HSE06-D3(BJ)//r2SCAN+rVV10 run on hydroxylated monoclinic HfO2(-111), with 2.3 terminal OH and 2.3 bridging OH per nm², reaction O-H* + VCl4 → O-VCl3* + HCl (first ligand exchange), 1.31 nm² cell (remark: r2SCAN+rVV10 missed its lab check on barriers; a higher saddle may lie on the way; a lower path may exist; no saddle was found; other bonds change too; the path ends above the lowest product, and the step's own rise may be far lower) finished: overall kinetic barrier for reaction and desorption (largest cumulative climb between any state and a later one) = 2.25 eV
DD-PBE0 on HSE06 geometries run on ordered Hf0.5Zr0.5O2 (Pc, no. 7), F-Ti pair (F_O–Ti_Hf), polar orthorhombic phase, Hf and Zr in alternate (001) planes, charge +2, spin 1/2, on the O site with 1 Hf and 2 Zr at a mean 2.11 Å, about C1 symmetry, nucleus: Ti with 6 O at 1.88 to 2.11 Å and 1 F at 2.44 Å, part of the defect, 2.1 Å from the atom with the most spin (remark: transition-metal guests' couplings missed their lab check; much of the isotropic part may be the PAW potential's error; the orbital term is left out, and may be large) finished: ⁴⁷Ti isotropic hyperfine coupling constant = 4.35 MHz
r2SCAN on HSE06 geometries run on 4H-SiC (P63mc), S on C's site next to a vacancy of Si, 4H polytype, charge 0, spin 1, on the hexagonal site of C and the hexagonal site of Si, about Cs symmetry, nucleus: Si with 4 C at 1.83 to 1.91 Å, 1.83 Å from the atom with the most spin, mean of 2 alike, the lower in isotropic coupling's size of 2 such finished: Voronoi spin population of the atom = 0.006 electrons
HISS run on bixbyite In2O3 (Ia-3), Re on In's site, on the In site with 6 O neighbours at a mean 2.19 Å, net spin 0 μB at charge +4 and 1 μB at charge +3 (remark: such values missed their lab check) finished: emission FWHM at 0 K for electron capture in charge state +4 = 0.50 eV
r2SCAN with HSE06 band edges run on ordered Mg0.125Zn0.875Se (F-43m, no. 216), Ti substitutional on Zn (Ti_Zn), at the 4b lattice site of an ordered alloy, with 4 selenium neighbours averaging 2.47 Å from the site, atoms exchanged with the pure elemental phases (remark: not checked against measurements) finished: defect formation energy with EF halfway between the VBM and CBM = -0.18 eV, thermodynamically stable charge state at EF = E_VBM + Eg/2 = 1 e
rev-vdW-DF2 run on reaction Ir(EtCp)(chd)* → Ir(cyclo[CH2CHCHCHCHCH])(EtCp)* + H* on Ir(211) precovered with 7.7 O per nm², 1.82 nm² cell, chd: 1,3-cyclohexadiene (remark: this method missed its lab check on clean surfaces' barriers; a lower path may have been missed) finished: saddle-point energy with respect to the gaseous reactant = -1.99 eV
DD-PBE0 on HSE06 geometries run on wurtzite GaN (P63mc), Mg on Ga's site next to Mn on Ga's site, charge +1, spin 1, about Cs symmetry, nucleus: Ga with 4 N at 1.93 to 2.05 Å, 3.19 Å from the atom with the most spin finished: e²qQ/h for ⁶⁹Ga = 28.1 MHz, Voronoi spin population of the atom = 0.007 electrons
BEEF-vdW on rescaled rev-vdW-DF2 geometries run on Cl at a subsurface interstitial site of Al-terminated NiAl(100), energetically most favourable site 2.15–4.3 Å into the slab, at 1.5 Cl atoms per square nanometre (remark: the same calculation in rev-vdW-DF2 missed its lab check on pure metals; the clean slab may be magnetic; a host atom moved far off its site; metastable, as a structure with a displaced host atom lies over 1 eV lower) finished: Cl absorption energy relative to gas-phase HCl − ½ H2 (negative = exothermic) = 5.50 eV
PBEsol ΔSCF on r2SCAN+rVV10 geometries run on dried amorphous SiO2, with strained, exposed Si and 1.4 free OH per nm², C atom (bonded to 3 H and C; one of 3 alike) of intact adsorbed (2,4-dimethylpentadienyl)(ethylcyclopentadienyl)ruthenium, coverage 0.69 per nm² (remark: not checked against measurements; one small patch, and a learned potential made the glass; the surface is metastable, as it has a lower form) finished: core-level C 1s binding-energy shift (relative to C bonded to 3 H and C in gaseous Ru(EtCp)(dmpd), C-C 1.50 Å) = 0.98 eV
HSE06 ΔSCF on r2SCAN+rVV10 geometries run on hydroxylated wurtzite ZnO(0001), with 5.6 bridging OH per nm², surface Zn atom (bonded to 4 O; 1.3 Å below the adsorbate-free surface's top heavy atom; one of 2 alike) beside intact adsorbed CO2, coverage 0.92 per nm² (remark: the slab has an unscreened polarization field; the slab's own field lowers the top's lines by roughly 0.2 eV against the substrate's; a bond of the surface opens) finished: Zn 2p3/2 CLS relative to the substrate component = 0.51 eV
PBE0-D3(BJ)//ωB97X-D3(BJ) run on the gas-phase ligand exchange RuHCl3 + AlH3 → RuH2Cl2 + AlH2Cl (remark: not checked against measurements; a ground state's spin is unsure) finished: ΔH of reaction at 298 K = -161.3 kJ mol⁻¹
GGA-PBEsol run on (110)-oriented silicon with hydrogen surface termination outside the reaction site, band of the antisymmetric deformation of GeH3 bonded to Si (mixed with the antisymmetric deformation of GeH3 bonded to Ge; 2 modes per cell) at the reacting site after the step Ge2H6(g) → GeH3* + GeH3* (at two bonded surface atoms (bare Si and bare Ge)), 1.3 nm² per periodic cell (remark: not checked against measurements; the product may have lower forms; rough, from few k-points) finished: integrated IR absorption intensity per cell, summed over both in-plane polarisations = 75 km/mol